DFT results

[r2SCAN] zinc-blende aluminium nitride, self-localized hole (remark: no self-trapped carrier was found): self-trapping energy = 0.00 eV
[r2SCAN] pabstite (BaSnSi3O9), self-trapped electron polaron: self-trapping energy = 0.31 eV, energy level below the conduction band minimum = 2.04 eV, distortion energy E_dist = 1.73 eV, hopping energy barrier E_hop = 0.31 eV